DFT results

Cu6Hg3As4S12 (space group R3), (3-2-12) surface by r²SCAN (remark: may be polar) → surface formation energy 0.39 J m-2
ZnB3N3Te (space group P-3) by r²SCAN → average volume per atom 15.0 Å^3/atom
β-BiCsS2 by r²SCAN → calculated density 4.86 g/cm3, cohesive energy of the solid 3.11 eV atom⁻¹
inverse spinel magnesium orthostannate (space group Imma) by the study of doping limits (r2SCAN, against HSE06's band edges) → E_CBM − E_pin for n-type doping 0.04 eV, p-type pinning energy relative to the VBM 1.85 eV